polar orthorhombic (Pca21) HfO2 with Sc on 12.5% of the cation sites and compensating vacancies on 3.12% of the O sites, (001) film at 0% biaxial strain, one quasi-random Hf28Sc4O62 cell, uniform polarization reversal with oxygen crossing the cation planes, through Pbcm | DFT-PBEsol (remark: the same calculation in r2SCAN+rVV10 missed its lab check; real films switch at far lower fields) | intrinsic coercive field from max. dE/dP along the path, forward switching 16.4 MV/cm | intrinsic E_c from the steepest slope of the path (backward) 16.5 MV/cm
polar orthorhombic (Pca21) ZrO2 with Ga on 6.25% of the cation sites and compensating vacancies on 1.56% of the O sites, (111) film at 0% biaxial strain, one quasi-random Zr30Ga2O63 cell, uniform polarization reversal with oxygen crossing the cation planes, through Pbcm | DFT-PBEsol (remark: the same calculation in r2SCAN+rVV10 missed its lab check; real films switch at far lower fields) | intrinsic coercive field from max. dE/dP along the path, forward switching 14.8 MV/cm | intrinsic E_c from the steepest slope of the path (backward) 13.8 MV/cm
polar orthorhombic (Pca21) Hf0.5Zr0.5O2 with Sr on 3.12% of the cation sites and compensating vacancies on 1.56% of the O sites, (111) film at 0% biaxial strain, one quasi-random Zr16Hf15SrO63 cell, uniform polarization reversal with the polar and spacer layers swapping roles | r2SCAN+rVV10 (remark: this method missed its lab check; real films switch at far lower fields) | intrinsic coercive field from max. dE/dP along the path, forward switching 11.4 MV/cm | intrinsic E_c from the steepest slope of the path (backward) 10.4 MV/cm
polar orthorhombic (Pca21) Hf0.75Zr0.25O2 with Gd on 6.25% of the cation sites and compensating vacancies on 1.56% of the O sites, stress-free, one quasi-random Hf23Zr7Gd2O63 cell, uniform polarization reversal through the tetragonal structure | r2SCAN+rVV10 (remark: this method missed its lab check; the tetragonal structure is distorted; real films switch at far lower fields) | intrinsic coercive field from max. dE/dP along the path, forward switching 13.8 MV/cm | intrinsic E_c from the steepest slope of the path (backward) 9.8 MV/cm
polar orthorhombic (Pca21) ZrO2 with Be on 3.12% of the cation sites and compensating vacancies on 1.56% of the O sites, (111) film at +2% biaxial strain, one quasi-random Zr31BeO63 cell, uniform polarization reversal with oxygen crossing the cation planes, through Pbcm | DFT (LDA) (remark: the same calculation in r2SCAN+rVV10 missed its lab check; real films switch at far lower fields) | intrinsic coercive field from max. dE/dP along the path, forward switching 16.6 MV/cm | intrinsic E_c from the steepest slope of the path (backward) 16.7 MV/cm
polar orthorhombic HfO2 (space group 29) with a cation-site Sn fraction of 6.25%, (001) film at -2% biaxial strain, one quasi-random Hf30Sn2O64 cell, uniform polarization reversal with the polar and spacer layers swapping roles | DFT-r2SCAN (remark: the same calculation in r2SCAN+rVV10 missed its lab check; real films switch at far lower fields) | intrinsic coercive field from max. dE/dP along the path, forward switching 20.2 MV/cm | intrinsic E_c from the steepest slope of the path (backward) 20.1 MV/cm
Zn and Si co-doped wurtzite Al0.75Sc0.25N (4.17% and 4.17% of cation sites, respectively), stress-free, one quasi-random Al32Sc12Si2Zn2N48 cell, uniform polarization reversal through the layered hexagonal structure | DFT-PBEsol (remark: the same calculation in r2SCAN+rVV10 missed its lab check; real films switch at far lower fields) | intrinsic coercive field from max. dE/dP along the path, forward switching 14.0 MV/cm | intrinsic E_c from the steepest slope of the path (backward) 14.0 MV/cm
polar orthorhombic (Pca21) Hf0.25Zr0.75O2 with Ba on 3.12% of the cation sites and compensating vacancies on 1.56% of the O sites, stress-free, one quasi-random Zr24Hf7BaO63 cell, uniform polarization reversal with oxygen crossing the cation planes, through Pbcm | DFT-r2SCAN (remark: the same calculation in r2SCAN+rVV10 missed its lab check; real films switch at far lower fields) | intrinsic coercive field from max. dE/dP along the path, forward switching 15.6 MV/cm | intrinsic E_c from the steepest slope of the path (backward) 16.3 MV/cm
Li and P co-doped wurtzite AlN (16.7% and 16.7% of cation sites, respectively), stress-free, one quasi-random Al32Li8P8N48 cell, uniform polarization reversal through the layered hexagonal structure | DFT-PBEsol (remark: the same calculation in r2SCAN+rVV10 missed its lab check; real films switch at far lower fields) | intrinsic coercive field from max. dE/dP along the path, forward switching 19.1 MV/cm | intrinsic E_c from the steepest slope of the path (backward) 22.5 MV/cm
Zn and Ti co-doped wurtzite AlN (16.7% and 16.7% of cation sites, respectively), (0001) film at -3% biaxial strain, one quasi-random Al32Zn8Ti8N48 cell, uniform polarization reversal through the layered hexagonal structure | DFT-PBEsol (remark: the same calculation in r2SCAN+rVV10 missed its lab check; real films switch at far lower fields) | intrinsic coercive field from max. dE/dP along the path, forward switching 41.7 MV/cm | intrinsic E_c from the steepest slope of the path (backward) 40.2 MV/cm
wurtzite AlN with Zn on 16.7% of the cation sites and Si on 16.7% of the cation sites, (0001) film at -1% biaxial strain, one quasi-random Al32Zn8Si8N48 cell, uniform polarization reversal through the layered hexagonal structure | DFT (LDA) (remark: the same calculation in r2SCAN+rVV10 missed its lab check; real films switch at far lower fields) | intrinsic coercive field from max. dE/dP along the path, forward switching 45.3 MV/cm | intrinsic E_c from the steepest slope of the path (backward) 46.3 MV/cm
polar orthorhombic (Pca21) ZrO2, (011) film at 0% biaxial strain, uniform polarization reversal with the polar and spacer layers swapping roles | DFT (LDA) (remark: the same calculation in r2SCAN+rVV10 missed its lab check; real films switch at far lower fields) | intrinsic coercive field from max. dE/dP along the path, forward switching 10.7 MV/cm | intrinsic E_c from the steepest slope of the path (backward) 10.7 MV/cm